We ran r2SCAN+rVV10 on ordered W0.25Mo0.75Te2 (Pmm2) (remark: doubtful) and found that its electron effective mass is 0.51 m0.
We ran DFT-PBEsol on zinc silicon nitride (P3m1) (uniaxially strained by +0.8% along [1-100]) and found that its strain averaged over the two transverse directions is -0.197 %.
We ran DFT-r2SCAN on Na2Ti4Cr2O13 (C2/m) and found that its calculated E_CBM − E_VBM over the mesh k-points only (may exceed the true Eg, taken as 0 if below 0.1 eV) is 0.00 eV.
When CaMgTa2N4 (I-4m2) (-0.75% isotropic strain within the (001) plane) is calculated with PET-OMat-S (machine-learned potential), the volume is 11.1 Å³/atom.
When ordered W0.5Mo0.5STe (P-6m2) (uniaxially strained by -4.5% along [1-100]) is calculated with DFT (LDA), the E_strained − E_unstrained is 25.92 meV/atom and the axial stress under uniaxial loading (tensile positive) is -8.560 GPa.
When Rb2Sn2O3 (R-3m) (on the lattice of K2Sn2O3) is calculated with DFT-PBE, the min. optical phonon freq. at Γ (imag. as negative) is 54.79 1/cm.
We ran DFT-PBE on Fe2Co2PtNi (P4mm) (+1.2% isotropic strain within the (001) plane) and found that its net spin moment is 1.67 μB/atom.
When ordered Hf0.5Zr0.5NiSi2 (Pm) (+1.5% isotropic strain within the (001) plane) is calculated with PET-OMat-S (machine-learned potential), the volume is 14.5 Å³/atom.